Calculated properties

[RPBE//rev-vdW-DF2] reaction of adsorbed MoF5 with adsorbed SiH3 to form adsorbed MoF4 and SiH3F on Mo(110) (remark: the path may rise further; only an estimate, as no saddle converged): activation energy relative to the separately adsorbed reactants = 0.71 eV
[rev-vdW-DF2] reaction Ru(PhEt)(chd)* + O* → Ru(chd)* + cyclo[C(CH2CH3)CH(O)CHCHCHCH]* on Ru(10-15), PhEt: ethylbenzene, chd: 1,3-cyclohexadiene (remark: this method missed its lab check; a bond is so stretched that an adsorbate may be little more than its pieces; the saddle is only one stage's, and another may be higher; the barrier may be far too high, as the path may not begin at the reactant's lowest pose; the path may not begin at the reactant's pose; DFT didn't follow the whole path): activation energy relative to the separately adsorbed reactants = 2.63 eV